DFT (r2SCAN) gives the (11-3) surface of SrBiO3 (P21/c) an E_surf of 0.71 J/m^2. DFT (r2SCAN) predicts that the (310) surface of HfSiO4 (I41/amd) has an E_surf of 1.40 J/m^2. DFT (r2SCAN) predicts that a MnGaB(010) slab (#63) has an E_surf of 0.94 J/m^2. DFT (r2SCAN) gives a 211 MAX phase Ta2AlC(10-11) slab an E_surf of 2.52 J/m^2. DFT (r2SCAN) predicts that a NaGe2N3(110) slab (#36) has an E_surf of 1.25 J/m^2. DFT (r2SCAN) predicts that a MnCuGa(100) slab (#74) has an E_surf of 1.37 J/m^2. DFT (r2SCAN) gives the (11-22) surface of Hf2Mn3Ge (P63/mmc) an E_surf of 1.96 J/m^2. r2SCAN+rVV10 gives a triarsenic acid(01-1) slab (#2) an E_surf of 0.28 J/m^2. DFT (r2SCAN) predicts that a Li6Pd2Si(22-43) slab (#166) has an E_surf of 0.86 J/m^2. r2SCAN+rVV10 gives an As2Cl(40-1) slab (#12) an E_surf of 0.18 J/m^2. DFT (r2SCAN) gives a CuPdS2(100) slab (#53) an E_surf of 0.71 J/m^2. DFT (r2SCAN) gives a Zr4Zn2O(041) slab (#55) an E_surf of 1.13 J/m^2. DFT (r2SCAN) predicts that the (11-20) surface of CaAl2Sb2O7 (R32) has an E_surf of 0.71 J/m^2. DFT (r2SCAN) gives a Ca3GaN(211) slab (#221) an E_surf of 0.77 J/m^2. DFT (r2SCAN) predicts that a Th2C2Sb(31-1) slab (#15) has an E_surf of 0.76 J/m^2. DFT (r2SCAN) gives a Nb5N6(0001) slab (#193) an E_surf of 2.26 J/m^2. DFT (r2SCAN) gives a zirconium diphosphide(210) slab (#62) an E_surf of 1.14 J/m^2. DFT (r2SCAN) gives a MgCuP(110) slab (#216) (remark: perhaps lowered by a distortion) an E_surf of 0.75 J/m^2. r2SCAN+rVV10 predicts that a defect chalcopyrite cadmium gallium sulfide(100) slab (#82) has an E_surf of 0.73 J/m^2. DFT (r2SCAN) predicts that a SrMg2Ga2N4(20-3) slab (#12) has an E_surf of 1.10 J/m^2. r2SCAN+rVV10 predicts that the (001) surface of LiZn2InSe4 (I-42m) has an E_surf of 0.67 J/m^2. DFT (r2SCAN) predicts that a Fe3GaAl2(001) slab (#47) has an E_surf of 2.15 J/m^2. DFT (r2SCAN) gives a layered perovskite SRO214(001) slab (#139) an E_surf of 0.78 J/m^2. DFT (r2SCAN) predicts that a Fe6GeB2(112) slab (#71) has an E_surf of 1.97 J/m^2.